Formula & Case & Functional & Remark & Yttrium-89 principal hyperfine coupling closest to zero [MHz] & Yttrium-89 principal hyperfine coupling of intermediate magnitude [MHz] & Largest-magnitude principal value of the ⁸⁹Y hyperfine tensor [MHz] \\
\hline
bixbyite Y₂O₃ & interstitial H atom, charge 0, spin 1/2, about C3 symmetry, nucleus: Y with 6 O at 2.25 to 2.33 Å, 4.43 Å from the atom with the most spin, mean of 3 alike & HSE06 & this charge is never the stable one; the isotropic part lacks core polarization & -1.57 & -1.60 & -2.31 \\